Within DD-PBE0 on HSE06 geometries, a vanadium substitutional on Zn in wurtzite ZnO in P6_3mc, #186 (charge +2, spin 1/2, about Cs symmetry, nucleus: Zn with 4 O at 1.93 to 2.11 Å, 3.27 Å from the atom with the most spin, mean of 2 alike) is found to have a ⁶⁷Zn quadrupolar coupling constant CQ of 26.0 MHz and a local spin population from Voronoi analysis of 0.002 electrons. orthorhombic (oIII, Pca2_1) ZrO2 with 3.12% of its oxygen sites left vacant without charge compensation ((001)-oriented film, -2% biaxial strain, Zr32O62 supercell) was studied in DFT-LDA (remark: not checked against measurements), where its a equals 5.108 Å, its b-axis lattice parameter equals 4.917 Å and its unit-cell edge c equals 5.087 Å. Within PBEsol + Landauer transport, N in an interstitial site of the Σ3 (112)[1-10] symmetric tilt boundary of CsCl-type NiAl (with 1.24 solute atoms per square nanometre) (remark: the same calculation in r2SCAN missed its lab check on pure metals' clean boundaries) is found to have an impurity-induced excess boundary resistance (resistance × area) of 0.188 fΩ m², a RA product of 0.469 fΩ m², a ⟨R⟩, average electron reflection probability of 33.0 % and a Landauer–Büttiker conductance per unit area of 0.7039 ×10¹⁵ S/m². Within r²SCAN ΔSCF, amorphous In-Ga oxide (In:Ga = 1:2) (defect-free, quenched sample 1) (remark: such values missed their lab check; a learned potential made the glass) is found to have an avg. O 1s − In 3d BE separation shift (sample minus In2O3 crystal) of 0.13 eV and a shift of the average ΔBE (O 1s − Ga 2p) from its value in crystalline β-Ga2O3 of -0.31 eV. gaseous WHF2 (name: difluorohydridotungsten) was studied in r²SCAN-D4//ωB97X-D3(BJ) (remark: a ground state's spin is unsure), where its relative electronic energy of the doublet state (quartet = 0) equals 0.14 eV. Within r²SCAN-D4//ωB97X-D3(BJ), gaseous PtOF⁺ (triplet, cation of: fluorooxoplatinum) (remark: the singlet is spin-contaminated, so the true gap is probably about twice this) is found to have an Eel(S = 0) − Eel(S = 1) of 0.09 eV. An O atom (bonded to 3 Al at 1.73 to 1.88 Å; 3.7 Å from the defect's centre; 5.4 Å into the amorphous Al2O3 from the interface) at an O vacancy (charge 0; 4.4 Å into the amorphous Al2O3 from the interface) in a stack of amorphous Al2O3 film on amorphous SiO2 was studied in HSE06 hybrid DFT (remark: one small model of the interface; includes a wider rearrangement of the stack; atoms move off their sites), where its O IAO charge (ground state) equals -0.90 e. Within rev-vdW-DF2, Ir(C2H4)(acac) on Ir(111) (acac: acetylacetonate) (remark: this method missed its lab check) is found to have a formation energy w.r.t. Ir(s) + CH4(g) + H2O(g) + H2(g) of 6.31 eV. Within r²SCAN-D4//ωB97X-D3(BJ), the gas-phase oxidative addition Ru(acac)2(CO) + HCl → RuH(acac)2Cl(CO) (acac: acetylacetonate) (remark: the same calculation in ωB97M-V missed its lab check on transition metals' reaction enthalpies; a species has a lower, rearranged form) is found to have a H(products) − H(reactants) at 298 K of 2.2 kJ mol⁻¹. Within DFT (PBEsol), a coherent epitaxial Cu film on Ni(110) (remark: the same calculation in r2SCAN+rVV10 missed its lab check on wetting) is found to have a layer 2 addition energy per atom, relative to the equilibrium bulk metal of -0.03 eV and an overlayer-to-subsurface energy difference per atom, E_sub − E_surf, for the first ML capped by one substrate layer of 0.43 eV. A Ga atom (bonded to 4 O; 3.69 Å from the defect) at an O vacancy holding one H (charge -1; as H on metal; the missing O was bonded to 3 In and 1 Ga; nearest metals Ga at 2.3 Å, In at 2.3 Å, In at 2.4 Å, In at 2.5 Å and Zn at 3.1 Å) in amorphous In-Ga-Zn oxide (In:Ga:Zn = 1:2:1) was studied in r2SCAN meta-GGA (remark: such values missed their lab check; a learned potential made the glass; it may ionize in a larger cell; metals trap two of the electrons, and in HSE06 such forms are almost never as stable as charge +1; includes a lasting rearrangement of the glass), where its NQCC C_Q for Ga-71 equals 16.1 MHz and its quadrupolar asymmetry equals 0.22. Within ωB97X-D3(BJ), gaseous MoBr4 is found to have a dipole moment of 0.00 D. Within r²SCAN+rVV10, the reaction N-H* + AlMe2(OiPr) → N-AlMe(OiPr)* + CH4 (first ligand exchange) on NH2- and H-passivated Si(100)-2×1 with one of each per dimer, lined up on opposite sides of the dimer row (in-plane supercell area of 1.18 nm²) (remark: this method missed its lab check on barriers) is found to have an activation energy from the adsorbed state of 1.11 eV, an energy of the transition state with respect to the infinitely separated reactants of -0.50 eV and a reverse barrier from the adsorbed products of 1.12 eV. Within r²SCAN on r²SCAN+rVV10 geometries, a Si atom (in H8NSi3; bonded to 2 H and N, and to O of the surface) of reacted trisilylamine (split into H8NSi3 (on O and Zn) and H (on Ga)) on bare amorphous InGaZnO4 substrate (adsorbate coverage of 0.86 per nm²) (remark: one small patch, and a learned potential made the glass; other products may be lower) is found to have a ground-state Bader charge of Si of 2.88 e, a final-state partial charge on Si from Bader analysis, including the charge of the core hole of 2.46 e and an adsorbate's uptake of Bader electrons in response to core ionisation (overstates the charge transfer) of 0.32. Within r2SCAN meta-GGA, (111) cleavage with F occupying interstitial sites on the fracture plane in cubic Cu in Fm-3m, #225 (F areal density 4.52 nm⁻², i.e. 1 per 4 in-plane primitive cells, uncharged cell, interlayer spacing 2.06 Å at the cut) (remark: not checked against measurements) is found to have a rigid ΔW_sep per F atom (doped minus pure crystal) of -2.65 eV, an ideal cleavage strength (rigid separation) of 8.38 GPa and a relative shift of the maximum traction from the pure-crystal value of -62.3 %. SiH3N(C(CH3)(NCH3))(CH3) adsorbed on Sc/Si-terminated ScSi(010) (axes c < a < b) was studied in optB88-vdW//rev-vdW-DF2 (remark: the same calculation in rev-vdW-DF2 missed its lab check on binding energies), where its adsorption Gibbs free energy ΔG_ads(T, p) at T = 200 °C and p = 10 Pa, harmonic approximation equals -0.93 eV, its adsorption Gibbs free energy ΔG_ads(T, p) at T = 300 °C and p = 10 Pa, harmonic approximation equals -0.60 eV and its adsorption Gibbs free energy ΔG_ads(T, p) at T = 400 °C and p = 10 Pa, harmonic approximation equals -0.27 eV. Within PBEsol ΔSCF on HSE06 geometries, an N atom (bonded to 3 Si at 1.74 to 1.78 Å; 2.9 Å from the defect's centre; 4.2 Å into the amorphous Si3N4 from the interface at the Ga face (0001) of GaN) at an N vacancy (charge 0; spin moment 1 μB; 5.1 Å into the amorphous Si3N4 from the interface at the Ga face (0001) of GaN) in a stack of slab of GaN with Si3N4-covered polar faces (remark: atoms' shifts narrowly missed their lab check; one small model of the interface; includes a wider rearrangement of the stack; atoms move off their sites; includes this model's interface dipole) is found to have an initial-state part of ΔEB(N 1s) w.r.t. the mean EB of interior sites in GaN with the defect absent of -0.51 eV and a screening part of ΔBE(N 1s) vs. avg. BE inside defect-free GaN of 0.50 eV. Within ωB97M-V/SMD//B3LYP-D4, the reaction of Ge(OH)3-H with F⁻ in water that breaks the Ge–H bond (3 additional explicit H₂O, etchant at 1 mol L⁻¹, associative reaction path) (remark: this method missed its lab check) is found to have a ΔE_elec of the reactant complex vs. separated reactants of -59.0 kJ mol⁻¹, an electronic energy of transition state 1 (germanium–fluorine bond formation) referenced to the infinitely separated reactants of -41.1 kJ mol⁻¹, an electronic energy of intermediate 1 (adduct) referenced to the infinitely separated reactants of -49.8 kJ mol⁻¹, an electronic energy of the second transition state (Ge–H bond breaking) with respect to the isolated reactants of 87.7 kJ mol⁻¹, an electronic energy change from the isolated reactants to the second intermediate (bond cleaved, center bearing a new group) of 77.9 kJ mol⁻¹ and a relative electronic energy of TS3 (transfer of 2 H, separated reactants = 0) of 95.4 kJ mol⁻¹. A surface Al atom (bonded to 5 O, and to F of the adsorbate; 2.0 Å below the adsorbate-free surface's top heavy atom) beside intact adsorbed TaF5 on amorphous Al2O3 with 7.2 OH groups/nm² (adsorbate coverage of 0.90 per nm²) was studied in r²SCAN+rVV10 (remark: one small patch, and a learned potential made the glass; the surface is metastable, as it has a lower form; a bond of the surface opens), where its smallest bonded Al–O distance equals 1.86 Å, its Al-O bond length (max) equals 2.06 Å and its aluminum–fluorine bond distance to the adsorbate equals 1.79 Å. Within LAK on r²SCAN geometries, an O atom (bonded to 1 Ga and 3 Zn; 3.02 Å from the defect) at an O vacancy (charge +2; the missing O was bonded to 2 Ga and 2 Zn; nearest metals Zn at 2.4 Å, Ga at 2.4 Å, Zn at 2.5 Å, Ga at 3.0 Å and Zn at 3.1 Å) in amorphous indium gallium zinc oxide with an atomic ratio of In:Ga:Zn = 1:3:6 (remark: such values missed their lab check; a learned potential made the glass) is found to have a ¹⁷O C_Q of -2.89 MHz. the gas-phase dissociation SiHMe3⁺ → SiHMe2 + CH3⁺ was studied in ωB97M-V//ωB97X-D3(BJ) (remark: not checked against measurements), where its energy change on dissociation at 0 K equals 4.07 eV. 1,3-cyclohexadiene adsorbed on Mo(110) (chd: 1,3-cyclohexadiene) was studied in rev-vdW-DF2, where its ΔZPE_ads equals -0.1 eV, its q_ads (Bader) equals -1.02 e, its ΔΦ (after minus before adsorption) at one adsorbate per 1.12 nm² equals -0.84 eV and its wavenumber of the stiffest harmonic adsorbate mode equals 2948 1/cm. The reaction Si-N + NH3 → Si-NH2 + H-N of one molecule with one Si-N bond in amorphous-phase Si3N4 (attack on Si bonded to 4 N, cleaving one typical 1.74 Å bond to N that links 3 Si, at 118° and 124° to that bond) was studied in rev-vdW-DF2 on r²SCAN+rVV10 geometries (remark: barely checked against measurements; a learned potential made the glass; other bonds change too; probably about 0.2 eV too low, to judge by coupled cluster on molecules; the highest of 2 saddles; the attacked bond doesn't fully break; a higher saddle may lie on the way), where its saddle-point energy (isolated molecule + pristine glass taken as zero) equals 3.13 eV. Within r²SCAN+rVV10, the band of the torsion of OH bonded to Si (mixed with the motion of the slab's own bonds; skeletal bend at Si bonded to four O; the lower in wavenumber of 2 such; one mode per cell) at the reacting site after the step O-H* + Hf(NEtMe)4 → O-Hf(NEtMe)3* + HNEtMe on amorphous SiO2 with 4.1 OH/nm² (in-plane cell area of 1.5 nm²) (remark: such values missed their lab check in r2SCAN+rVV10; one small patch, and a learned potential made the glass; the product may have lower forms; less sure, as it couples to atoms that were held) is found to have a wave number (harmonic) of 791 1/cm.